First-principles data

r2SCAN with HSE06 band edges run on CuZn3InS5 (P1), N on S's site, site 1a at 0.37 0.41 0.8, in the growth that favours it most (remark: further charges may be stable) finished: defect formation energy at the valence band maximum (q = 0) = 2.70 eV, defect formation energy at the valence band maximum (q = -1) = 3.03 eV
r2SCAN with HSE06 band edges run on MgAl2O4 spinel (Fd-3m), Cl on O's site, in the growth that favours it most (remark: further charges may be stable) finished: formation energy for EF in the middle of the band gap = 1.41 eV
r2SCAN+rVV10 with HSE06 band edges run on SrCa2P2 (P-3m1, #164), interstitial hydrogen (H_i), in the growth that favours it most (remark: further charges may be stable) finished: formation energy for EF in the middle of the band gap = 1.11 eV
r2SCAN run on Ni3Ge2 (Pmma, #51), Ge_Ni + Ni_Ge antisite pair, charge: 0 finished: site-exchange energy for two neighboring atoms = 1.61 eV
r2SCAN+rVV10 run on Bi3SbS6 (P21/m, #11) finished: monolayer IP = 5.56 eV, monolayer electron affinity χ = 4.20 eV, layer thickness between outermost atomic planes = 10.17 angstrom, stacking period per layer in the parent crystal = 11.16 angstrom, shortest interlayer contact = 3.21 angstrom
r2SCAN run on bixbyite In2O3 (Ia-3), interstitial F next to interstitial F (remark: F_i–F_i can rearrange into a lower defect) finished: trap level Et − Ev (2−/1−) = 0.68 eV
r2SCAN with HSE06 band edges run on TiFeIrAl (F-43m, #216), aluminum-site gallium (Ga_Al), in the growth that favours it most finished: formation energy for EF in the middle of the band gap = 0.14 eV
r2SCAN+rVV10 run on rhombohedral P, (0001) slab, P-terminated, with P beneath finished: average surface stress (fxx + fyy)/2 (positive in tension) = 2.3 N/m
r2SCAN with HSE06 band edges run on MgAl2TiO6 (R3, #146), oxygen-site vacancy (V_O), site 9b at 0.06 0.7 0.28, in the growth that favours it most (remark: further charges may be stable) finished: defect formation energy at the valence band maximum (q = +2) = -4.62 eV, defect formation energy at the valence band maximum (q = +1) = -1.19 eV, defect formation energy at the valence band maximum (q = 0) = 2.82 eV
r2SCAN+rVV10 with HSE06 band edges run on kesterite Ag2ZnSnTe4, tin-site antimony (Sb_Sn), in the growth that favours it most finished: formation energy for EF in the middle of the band gap = 0.77 eV
HSE06 run on La3NbO7 (Cmcm, #63), (001) slab, La2O3-terminated, with 2 O beneath, from the bulk band edges finished: electron affinity = 0.52 eV
HSE06 run on Zn4V2O9 (P21, #4), oxygen-site chlorine (Cl_O), site 2a at 0.01 0.18 0.08 finished: trap level Et − Ev (0/1+) = 2.51 eV, trap depth Ec − Et (0/1+) = 1.48 eV
r2SCAN run on Ca4ZnSn2 (R-3m), (01-12) surface, ending in half a plane of Zn over 2 Ca finished: surface energy γ = 0.58 J m-2
r2SCAN with HSE06 band edges run on anorthite (CaAl2Si2O8) (P-1, #2), oxygen-site nitrogen (N_O), site 2i at 0.01 0.07 0.33 finished: trap level Et − Ev (1−/0) = 3.32 eV, trap depth Ec − Et (1−/0) = 3.41 eV
HSE06 run on ZnTe (F-43m, #216), tellurium-site phosphorus adjacent to a tellurium-site vacancy (P_Te–V_Te) (remark: P_Te–v_Te can rearrange into a lower defect) finished: metastable trap level Et − Ev (0/1+) = 1.80 eV, metastable trap depth Ec − Et (0/1+) = 0.43 eV
r2SCAN+U+rVV10 run on V2O3(OH)2 (C2/m, #12) finished: monolayer electron affinity χ = 4.43 eV, net magnetisation M of the isolated layer = 2 μB per formula unit, layer thickness between outermost atomic planes = 4.80 angstrom, stacking period per layer in the parent crystal = 4.91 angstrom, shortest interlayer contact = 1.60 angstrom
r2SCAN with HSE06 band edges run on Be4Te3Se (P-4m2, #115), beryllium-site vanadium, site 2g at 0 0.5 0.61 finished: trap level Et − Ev (0/1+) = 0.67 eV, trap depth Ec − Et (0/1+) = 1.96 eV, trap level Et − Ev (1−/0) = 2.42 eV, trap depth Ec − Et (1−/0) = 0.21 eV
r2SCAN run on MnAl2Se3S (P1), (001) surface, ending in half a plane of Al over 2 Se, from the bulk band edges finished: electron affinity = 4.69 eV
r2SCAN+U run on La3MoO7 (P212121), (010) surface, ending in O over O (out of 3 O), half a plane of La2Mo2, 2 O (out of 3 O), La4O6, O, 3 O and La2Mo2 finished: vertical relaxation of surface oxygen (negative towards the centre of the slab) = 0.00 angstrom
r2SCAN+rVV10 with HSE06 band edges run on hexagonal CdS, cadmium-site vacancy (V_Cd) finished: emission FWHM at 300 K for electron capture in charge state -1 = 0.37 eV
r2SCAN run on BaHgSn (P63/mmc), (11-24) surface, ending in BaHgSn over BaHgSn finished: surface energy γ = 0.60 J m-2
r2SCAN with HSE06 band edges run on clinopyroxene CaZnGe2O6 (C2/c, #15), calcium-site europium (Eu_Ca) finished: zero-phonon line for hole capture in charge state 0 = 3.00 eV, lattice reorganization energy λ (h⁺ capture, initial q = 0) = 0.65 eV, average phonon energy ⟨ħω⟩ for hole trapping at a defect of charge 0 = 53 meV, lower limit of the Huang-Rhys parameter for hole capture at q = 0 = 12.2, classical barrier for nonradiative hole capture in charge state 0 = 2.13 eV, peak photon energy emitted if hole capture by the 0 charge state is radiative = 2.35 eV
HSE06 run on Zn5SeS4 (I-4m2, #119), (001) slab, terminated by half a layer of Zn, with S, Zn, S, Zn, S, Zn and S beneath, from the bulk band edges finished: ionization energy = 6.08 eV
r2SCAN+U+rVV10 run on Cs3CoBr5 (I4/mcm, #140), (101) slab, terminated by half a layer of Br, with Br and Cs beneath, from the bulk band edges finished: ionization energy = 6.56 eV